Computed values

Task: estimate the HSE result for cubic NiIrZrZn in F-43m, no. 216 (remark: without LO-TO splitting).
Answer: top zone-centre optical mode 217 1/cm

Task: estimate the GGA-PBEsol result for face-centered cubic Ag.
Answer: electronic density of states near the Fermi level (within about 0.2 eV) 0.263 states/eV per atom, mean Fermi velocity ⟨v_F⟩ 14.19 10⁵ m/s, free-carrier plasma energy averaged over all directions 9.188 eV and mean ρ_0 × λ over crystal directions 8.379 10⁻¹⁶ Ω m²
When it is measured, the plasma energy is 9 eV (approximate, Drude plasma energy).

Task: estimate the GGA-PBEsol result for trigonal Al2GaBP4 in P3m1, no. 156.
Answer: formation energy -0.29 eV atom⁻¹

Q: What does r²SCAN give for hexagonal SnZr3 in P6_3/mmc, no. 194?
A: The electronic density of states near the Fermi level (within about 0.2 eV) is 0.796 states/eV per atom.

Task: estimate the r²SCAN result for D019 SnFe3 ((0001) in-plane biaxial strain of -2.4%) (remark: without LO-TO splitting).
Answer: top zone-centre optical mode 282 1/cm

Q: What does r²SCAN give for CoSn2 in I4/mcm (-3% uniaxial strain along [110])?
A: The ⟨ε_⊥⟩ is 0.814 %.

Task: estimate the r²SCAN result for tetragonal AuAg3Cs6I2 in I4mm, no. 107.
Answer: average electron effective mass 0.36 m₀

Task: estimate the HSE result for monoclinic AlWO4 in C2/m, no. 12 (+4.5% [100]/[010] shear strain).
Answer: computed direct band gap 2.395 eV, strain-induced change in total energy 9.716 meV atom⁻¹ and shear stress component 6.970 GPa